crystal; space group; case; functional; remark; Fermi contact term for ⁶⁹Ga [MHz]; axial hyperfine coupling constant b of ⁶⁹Ga (with A∥ = a + 2b) [MHz]
wurtzite gallium mononitride; P63mc, no. 186; nearest-neighbor Al_Ga–Ca_Ga pair, charge 0, spin 1/2, about C1 symmetry, nucleus: Ga with 4 N at 1.92 to 1.98 Å, 1.98 Å from the atom with the most spin; r2SCAN on HSE06 geometries; "the isotropic part lacks core polarization; in a test radical the isotropic part was over 25% off the all-electron value"; -84.1; -2.19